Calculated properties

HfO2 in the orthorhombic Pbcn structure with 6.25% Ce substitution on the cation sublattice, unstressed, disorder represented by a single Hf30Ce2O64 quasirandom cell | r²SCAN+rVV10 | effective number of nearest neighbors of Ce 5.8 | average bond length l_av of Ce 2.229 angstrom | effective number of nearest neighbors of Hf 5.8 | average bond length l_av of Hf 2.083 angstrom | effective number of nearest neighbors of O 2.9 | average bond length l_av of O 2.088 angstrom
baddeleyite-type HfO2, C in an interstitial position, spin magnetic moments of 0 and 1 μB in charge states +2 and +1, respectively | hybrid DFT (HSE06) (remark: such barriers missed their lab check, and real ones can be far lower) | classical electron-capture energy barrier from the crossing of the configuration-coordinate curves, initial charge +2 0.21 eV | Marcus barrier height for electron trapping at the defect with charge +2 0.07 eV
single Ti-for-Ir substitution 3.5 Å under the terminating Si plane of IrSi(011), b < a < c setting | RPBE on rescaled rev-vdW-DF2 geometries (remark: the same calculation in rev-vdW-DF2 missed its lab check on pure metals) | Ti_Ir defect formation energy with chemical potentials from solid Ti and solid Ir -0.03 eV
Pd + Sn system (two neutral atoms in free space), in the lowest electronic state located | scalar-relativistic r²SCAN | highest occupied molecular orbital (HOMO) energy at r = 0.35 Å -5.30 eV | highest occupied molecular orbital (HOMO) energy at r = 0.4 Å -4.95 eV | highest occupied molecular orbital (HOMO) energy at r = 0.45 Å -4.31 eV | highest occupied molecular orbital (HOMO) energy at r = 0.5 Å -5.02 eV | highest occupied molecular orbital (HOMO) energy at r = 0.6 Å -4.90 eV | highest occupied molecular orbital (HOMO) energy at r = 0.7 Å -3.25 eV
formation of the CO⁺/Fe(NO)2⁻ ion pair in electron collisions with free Fe(CO)(NO)2 molecules | B2GP-PLYP-D3(BJ)//ωB97X-D3(BJ) (remark: not checked against measurements) | E_th (thermochemical, 0 K) 13.77 eV
methylated amorphous SiO2 (a model of SiOCH), with 2.8 Si-CH3 and 1.4 OH per nm², carrying the product of Ru(chd)(CO)3 → Ru(chd)(CO)2* + CO, reaction Ru(chd)(CO)2* + H2 → Ru(chd)(CO)(H2)* + CO, 1.45 nm² cell, gas at 10 Pa | transition-state theory on HSE06-D3(BJ)//r²SCAN+rVV10 (remark: not checked against measurements; an approximate top, which may be no true saddle; an unconfirmed saddle; one patch of a glass that a learned potential made; the slab may have a lower form; with estimated vibrations) | lg(k/s⁻¹) for the reaction starting from the adsorbed state, 250 °C -3.9
Mg substituting for Al at the Σ3 (112)[1-10] symmetric tilt grain boundary in CsCl-type RuAl, 2.29 solute atoms per nm² | DFT (r2SCAN) | minimum Mg-Ru distance 2.61 angstrom | minimum Mg-Al distance 2.72 angstrom | q_Bader(Mg solute) 1.59 e | normal expansion relative to the clean grain boundary 0.04 angstrom
gas-phase dissociative electron attachment e⁻ + AlMe2(OCH2CF3) → AlMe(OCH2CF3) + CH3⁻ | ωB97M-V//ωB97X-D3(BJ) (remark: not checked against measurements) | E_th (thermochemical, 0 K) 3.62 eV
rutile MgF2, P at the F position, each chemical potential set to the energy per atom of the pure element | rev-vdW-DF2 with HSE06 band edges (remark: an unsure finite-size correction; not checked against measurements) | defect formation enthalpy with the Fermi energy at midgap 9.84 eV | favoured charge state with the Fermi energy at the middle of the band gap 2 e
tetragonal La1 Si2 (space group I41/amd), complex of one La atom on an Si site and one Si vacancy | PBEsol + transition-state theory with r²SCAN vibrations (remark: the same calculation in r2SCAN missed its lab check on diffusion in compounds) | log10 of the basal-plane defect diffusion coefficient in cm²/s at 300 °C -23.8
β-Ga2O3 (space group C2/m), N at the O position complexed with Ge at the Ga position, charge 0, Ga position with CN 4 and d(Ga–O) = 1.84–1.87 Å, plus O position with CN 4 and d(O–Ga) = 1.87–2.07 Å | DFT (r2SCAN) | O Bader charge (mean of 2 atoms, 2.3 Å from defect centre) -1.30 e | Bader charge on a single O atom at 2.4 Å from the defect centre -1.30 e | Bader charge on a single Ga atom at 2.5 Å from the defect centre 1.95 e | Ga Bader charge (mean of 2 atoms, 2.6 Å from defect centre) 1.96 e | O Bader charge (mean of 4 atoms, 3.0 Å from defect centre) -1.30 e | Bader charge on a single Ga atom at 3.2 Å from the defect centre 1.91 e
gas-phase ligand exchange Rh(acac)(cod) + BH3 → RhH(cod) + BH2OC(CH3)(CHC(CH3)(O)), acac: acetylacetonate, cod: 1,5-cyclooctadiene | ωB97X-D3(BJ) | length of the reacting Rh–O bond in the first reactant 2.05 angstrom | Rh–O Mayer bond order in the first reactant (reacting bond) 0.70 | net charge on the Rh atom in reactant 1 by Hirshfeld partitioning 0.34 e | length of the boron–hydrogen bond that reacts in the second reactant 1.20 angstrom | Mayer bond index for the B-H bond that reacts in the second reactant 0.98 | Hirshfeld charge on B in the second reactant 0.18 e
gaseous RuBr⁻, quintet, anion of: ruthenium monobromide | ωB97M-V//ωB97X-D3(BJ) (remark: the triplet is spin-contaminated, so the true gap may differ much) | triplet energy relative to the quintet (without ZPE) 0.17 eV
bare CoSi2(111), ending in a Si-Co-Si trilayer, C atom (in C2H3O; bonded to O and C, and to Co of the surface) of reacted acetic acid (split into C2H3O (on Co and Si) and OH (on Si)), coverage 0.91 per nm² | r²SCAN ΔSCF on r²SCAN+rVV10 geometries (remark: its lab check passed, but had no case like this; other products may be lower) | binding energy E_b of the carbon 1s level with respect to the Fermi energy after calibration to one experimental line 285.15 eV
a-InGaZnO4 obtained at a quenching rate of 3 K ps⁻¹, Ga atom (bonded to 4 O; 2.81 Å from the defect) at interstitial H (charge -1; as a hydroxyl; nearest metals In at 2.5 Å, Zn at 2.6 Å, In at 2.6 Å, Ga at 2.8 Å and Zn at 2.8 Å) | DFT (r2SCAN) (remark: such values missed their lab check; a learned potential made the glass; it may ionize in a larger cell; metals trap two of the electrons, and in HSE06 such forms are almost never as stable as charge +1) | C_Q (e²qQ/h) of ⁷¹Ga 22.4 MHz | electric-field-gradient (EFG) asymmetry η 0.42
reaction Ti(cyclo[CCHCHCHCH])* → Ti* + cyclo[CCHCHCHCH]* on Si-terminated C49-TiSi2(021) (axes a < c < b) | rev-vdW-DF2 | Ti–C distance in the transition state, breaking bond 3.13 angstrom | imaginary frequency of the transition state (magnitude, rigid slab) 54 1/cm | net Bader charge of the adsorbate at the transition state -0.27 e | zero-point vibrational energy correction to the forward reaction barrier -0.05 eV
one He atom on free-standing pristine graphene | transition-state theory on rev-vdW-DF2 on r²SCAN+rVV10 geometries (remark: not checked against measurements; rough, by a factor of ten or more; no tunnelling) | common logarithm of the passage rate in s⁻¹ through one opening from gas at 1 bar and 25 °C -170.2 | common logarithm of the passage rate in s⁻¹ through one opening from gas at 1 bar and 400 °C -71.8
clean NiSi(010) (Pnma setting, b the shortest axis), surface Ni atom (bonded to 4 Si, and to Br of the adsorbate; 0.2 Å above the adsorbate-free surface's top heavy atom) beside intact adsorbed HBr, θ = 0.89 nm⁻² | PBEsol ΔSCF on r²SCAN+rVV10 geometries (remark: its lab check passed, but had no case like this; the thin slab distorts; the surface is metastable, as it has a lower form; its calibration, in a metal, may not carry over; at best metastable, as a reacted form is lower) | binding energy E_b of the nickel 2p3/2 level with respect to the Fermi energy after calibration to one experimental line 852.85 eV
bare (110) face of tungsten, reaction Mo(C6H6)2 → C12H11Mo* + H* (by C-H scission) at a full inhibitor layer of acetic acid (bound by AcOH → C2H3O2* + ½ H2; 7.4 per nm²), less one molecule per cell,, 1.48 nm² supercell | r²SCAN+rVV10 (remark: not checked against measurements; a product has no bond to the surface, and might desorb; a structure isn't fully relaxed) | reaction energy from the separated reactants to the adsorbed products 1.09 eV
hydrogenated amorphous silicon carbonitride (a-SiCN:H, 39 at.% H, Si36N22C28H54 cell), reaction Si-H + H2S → Si-SH + H2 of one molecule with one Si-H bond, one site selected for low TS energy, d(Si–H) = 1.49 Å, attacked Si with 1 H, 2 N and 1 C neighbors, leaving H with 1 Si | r²SCAN+rVV10 (remark: barely checked against measurements; the glass is a bond-switching model; other bonds change too; probably about 0.2 eV too low, to judge by coupled cluster on molecules) | saddle-point energy (isolated molecule + pristine glass taken as zero) 1.35 eV | barrier height from the molecule's lowest-energy configuration adjacent to the bond 1.84 eV
non-crystalline In–Ga–Zn oxide with [In]:[Ga]:[Zn] = 1:3:6, O atom (bonded to 2 Ga and 1 Zn at 1.84 to 1.95 Å), defect-free, melt-quenched sample 2 | r²SCAN with semicore states (remark: such values missed their lab check; a learned potential made the glass) | ¹⁷O quadrupolar coupling constant C_Q 4.76 MHz
CH2 adsorbed on bare Co(0001), coverage 1.19 per nm², intact | RPBE | shortest C-Co bond length between adsorbate and surface 1.97 angstrom
MeCpH adsorbed on Sc/Si-terminated ScSi(010) (axes c < a < b), MeCpH: 1-methylcyclopentadiene | optB88-vdW//rev-vdW-DF2 (remark: the same calculation in rev-vdW-DF2 missed its lab check on binding energies) | adsorption free energy in the harmonic approximation at 200 °C and 10 Pa -0.23 eV | adsorption free energy in the harmonic approximation at 300 °C and 10 Pa 0.05 eV | adsorption free energy in the harmonic approximation at 400 °C and 10 Pa 0.33 eV
O1 Zn1, Au at the Zn position, charge +2, spin 1/2, about Cs symmetry, nucleus: Zn with 4 O at 1.93 to 2.05 Å, 2.03 Å from the atom with the most spin | hybrid DFT (HSE06) (remark: the isotropic part lacks core polarization) | zinc-67 hyperfine interaction along the principal axis of weakest coupling -9.39 MHz | intermediate-magnitude principal value of the ⁶⁷Zn hyperfine tensor -10.8 MHz | ⁶⁷Zn A-tensor principal value (largest by magnitude) -11.0 MHz